Computed values

Within PBEsol, a Se substitutional on O (Se$_{O}$) (3-fold site) in rhombohedral Bi$_{2}$RuNaO$_{6}$ [#146] (1 out of 18) is found to have a density of states N(E) averaged over approximately E$_{F}$ ± 0.4 eV of 0.493 states/eV per atom.

cubic AlCuRhHf [#216] was studied in HSE06, where its density of states N(E) averaged over approximately E$_{F}$ ± 0.4 eV equals 0.445 states/eV per atom.

Within HISS, a neutral N interstitial (N$_{i}$) in hexagonal Ga$_{9}$Co$_{2}$Ba [#191] (24 atoms per supercell) is found to have a density of states N(E) averaged over approximately E$_{F}$ ± 0.4 eV of 0.192 states/eV per atom.

Al substituting for Si (next to 1 Fe, 7 Hf and 1 Si) in Hf2FeSi2 [C2/m] (1 in 12) was studied in r²SCAN, where its density of states N(E) averaged over approximately E$_{F}$ ± 0.4 eV equals 0.491 states/eV per atom.

Within LDA, a neutral Pt interstitial in SrZr2Pt2 [I4/mmm] (25-atom cell) is found to have a density of states N(E) averaged over approximately E$_{F}$ ± 0.4 eV of 0.586 states/eV per atom.

A Pb substitutional on Nb (Pb$_{Nb}$) in trigonal MoNbN [#156] (1 out of 9) was studied in r2SCAN-L, where its density of states N(E) averaged over approximately E$_{F}$ ± 0.4 eV equals 0.648 states/eV per atom.

Within vdW-DF-C09, a Si substitutional on P (Si$_{P}$) (4-fold site) in trigonal Zn$_{2}$Ag$_{2}$Sr$_{3}$P$_{4}$ [#164] (1 out of 16) is found to have a density of states N(E) averaged over approximately E$_{F}$ ± 0.4 eV of 0.102 states/eV per atom.

hexagonal RhIr$_{6}$Mo [#187] was studied in optB88-vdW, where its density of states N(E) averaged over approximately E$_{F}$ ± 0.4 eV equals 1.014 states/eV per atom.

Within r2SCAN+SOC, L12 CuAu$_{3}$ is found to have a density of states N(E) averaged over approximately E$_{F}$ ± 0.4 eV of 0.289 states/eV per atom.

Hf3V [Fm-3m] was studied in PBEsol, where its density of states N(E) averaged over approximately E$_{F}$ ± 0.4 eV equals 1.562 states/eV per atom, its spin polarisation near the Fermi level equals -13.38 % and its maximum local spin moment equals 1.617 Bohr magnetons.

Within LDA, a Pb substitutional on In (Pb$_{In}$) (site 7 of 7) in monoclinic In$_{7}$AsSb$_{6}$ [#8] (1 out of 21) is found to have a density of states N(E) averaged over approximately E$_{F}$ ± 0.4 eV of 0.108 states/eV per atom.

A neutral Pt-on-Zn antisite (site 3 of 3) in PtZn3 [C2/m] (32-atom cell) was studied in r²SCAN, where its density of states N(E) averaged over approximately E$_{F}$ ± 0.4 eV equals 0.299 states/eV per atom.

A Zn substitutional on Pd (Zn$_{Pd}$) in tetragonal Al$_{4}$Pd$_{4}$Ca$_{3}$ [#121] (1 out of 12) was studied in r2SCAN+rVV10, where its density of states N(E) averaged over approximately E$_{F}$ ± 0.4 eV equals 0.434 states/eV per atom.

Within HSE06, monoclinic Au$_{3}$BaGe [#12] is found to have a density of states N(E) averaged over approximately E$_{F}$ ± 0.4 eV of 0.347 states/eV per atom.

Within r²SCAN, tetragonal NbNaCs$_{2}$OF$_{5}$ [#107] is found to have a density of states N(E) averaged over approximately E$_{F}$ ± 0.4 eV of 0.281 states/eV per atom.

A neutral Pt vacancy (site 5 of 5) in RuPt14Pd [P4/mmm] (32-atom cell) was studied in PBEsol, where its density of states N(E) averaged over approximately E$_{F}$ ± 0.4 eV equals 1.421 states/eV per atom.

Within PBEsol, a neutral Co vacancy (site 2 of 3) in Co5PtAl6 [Cmmm] (36-atom cell) is found to have a density of states N(E) averaged over approximately E$_{F}$ ± 0.4 eV of 0.510 states/eV per atom, a spin polarisation near the Fermi level of 2.53 %, a total spin magnetic moment of the cell of 0.438 Bohr magnetons and a maximum local spin moment of 0.204 Bohr magnetons.

γ-In$_{4}$Ag$_{9}$ was studied in r²SCAN, where its density of states N(E) averaged over approximately E$_{F}$ ± 0.4 eV equals 0.215 states/eV per atom.

Within HISS, Pd5Te [Cmmm] is found to have a density of states N(E) averaged over approximately E$_{F}$ ± 0.4 eV of 0.417 states/eV per atom.

Within r2SCAN+rVV10, NiCu2Zn3 [P-3m1] is found to have a density of states N(E) averaged over approximately E$_{F}$ ± 0.4 eV of 0.335 states/eV per atom.

A Cu substitutional on Si (Cu$_{Si}$) in trigonal tantalum disilicide (TaSi$_{2}$) [#153] (1 out of 18) was studied in PBEsol, where its density of states N(E) averaged over approximately E$_{F}$ ± 0.4 eV equals 0.274 states/eV per atom.

A La substitutional on Y (La$_{Y}$) in orthorhombic NiPt$_{3}$Y$_{2}$Ge$_{4}$ [#21] (1 out of 6) was studied in PBEsol, where its density of states N(E) averaged over approximately E$_{F}$ ± 0.4 eV equals 0.542 states/eV per atom.

Within WC, a Nb substitutional on Ta (Nb$_{Ta}$) in tetragonal WTaN [#129] (1 out of 8) is found to have a density of states N(E) averaged over approximately E$_{F}$ ± 0.4 eV of 0.268 states/eV per atom.

Within r²SCAN, orthorhombic NiPtZr$_{2}$ [#31] is found to have a density of states N(E) averaged over approximately E$_{F}$ ± 0.4 eV of 0.755 states/eV per atom, a shear modulus (VRH average) of 41.98 GPa, a Young's modulus E in the Hill approximation of 115.9 GPa, a Hill-averaged Poisson ratio of 0.380, a longitudinal acoustic velocity (polycrystalline average) of 4.642 km/s and a transverse acoustic velocity v$_{T}$ in polycrystalline form of 2.039 km/s.

Within r²SCAN, triclinic Hf$_{3}$Sc$_{2}$YC$_{5}$N [#1] is found to have a density of states N(E) averaged over approximately E$_{F}$ ± 0.4 eV of 0.378 states/eV per atom and a mixing enthalpy with respect to C2/m YSc$_{2}$Hf$_{3}$N$_{6}$ and C2/m YSc$_{2}$Hf$_{3}$C$_{6}$ of -41.85 meV per atom.

A Pb substitutional on Ti (Pb$_{Ti}$) in cubic Rh$_{3}$Ti [#221] (1 out of 8) was studied in optPBE-vdW, where its density of states N(E) averaged over approximately E$_{F}$ ± 0.4 eV equals 0.915 states/eV per atom.

A neutral Co-on-Pd antisite in Co3PdNi2 [P-6m2] (54-atom cell) was studied in r2SCAN+rVV10, where its density of states N(E) averaged over approximately E$_{F}$ ± 0.4 eV equals 0.945 states/eV per atom, its spin polarisation near the Fermi level equals -70.43 %, its total spin magnetic moment of the cell equals 70.51 Bohr magnetons and its maximum local spin moment equals 2.100 Bohr magnetons.

Sb substituting for Te (site 1 of 3) in Mo2V2S5Te3 [P3m1] (1 in 9) was studied in r2SCAN+rVV10, where its density of states N(E) averaged over approximately E$_{F}$ ± 0.4 eV equals 0.344 states/eV per atom, its spin polarisation near the Fermi level equals -8.52 %, its total spin magnetic moment of the cell equals 5.948 Bohr magnetons and its maximum local spin moment equals 1.115 Bohr magnetons.

A Ga substitutional on Sn (Ga$_{Sn}$) (site 1 of 2) in tetragonal Sn$_{3}$Pd$_{12}$Mo [#123] (1 out of 6) was studied in r²SCAN, where its density of states N(E) averaged over approximately E$_{F}$ ± 0.4 eV equals 0.397 states/eV per atom, its spin polarisation near the Fermi level equals 26.72 %, its total spin magnetic moment of the cell equals 2.318 Bohr magnetons and its maximum local spin moment equals 1.057 Bohr magnetons.

Neutral Pd on the Ge site (Pd$_{Ge}$) (next to 2 Ge, 2 Pd and 4 Pt) in monoclinic PdPt$_{7}$Ge$_{3}$Si$_{5}$ [#6] (32 atoms per supercell) was studied in r²SCAN, where its density of states N(E) averaged over approximately E$_{F}$ ± 0.4 eV equals 0.235 states/eV per atom.

Within SG4, Ga substituting for Al (site 4 of 5) in Ag2Cu5Al5 [P3m1] (20% Ga) is found to have a density of states N(E) averaged over approximately E$_{F}$ ± 0.4 eV of 0.304 states/eV per atom.

I substituting for Se (next to 1 Hf and 2 Ti) in a sheet of HfTi2VSe8 (1 in 16) was studied in N12, where its density of states N(E) averaged over approximately E$_{F}$ ± 0.4 eV equals 0.448 states/eV per atom, its spin polarisation near the Fermi level equals 54.94 %, its total spin magnetic moment of the cell equals 3.27 Bohr magnetons and its maximum local spin moment equals 1.350 Bohr magnetons.